With r2SCAN+rVV10, we obtain for triclinic GeKSe3 (space group P-1) a quadrupole coupling size (Ge) of 36.5 MHz and a highest NQR line (Ge) of 6.00 MHz.
Experimentally, SrHfO3 (cubic perovskite, Pm-3m) has a band gap of 6.1 eV. Calculations on tetragonal strontium hafnium oxide (space group I4/mcm) with DFT-r2SCAN yield a r2SCAN gap without the coupling of 4.70 eV.
Calculations on monoclinic Ca2Cu2Mg3 (space group C2/m) with DFT-r2SCAN yield an elastic constant (C11) of 60.2 GPa, an elastic constant (C12) of 32.3 GPa, an elastic constant (C13) of 22.1 GPa, an elastic constant (C22) of 63.4 GPa, an elastic constant (C23) of 39.3 GPa and an elastic constant (C33) of 68.3 GPa.
Calculations on Sc6As2PS3 (space group C2/m) with DFT-r2SCAN yield a states at the Fermi level per eV per atom of its element (Sc 3d) of 0.62, a states at the Fermi level per eV per atom of its element (As 4s) of 0.003, a states at the Fermi level per eV per atom of its element (As 4p) of 0.074, a states at the Fermi level per eV per atom of its element (P 3p) of 0.053 and a states at the Fermi level per eV per atom of its element (S 3p) of 0.060.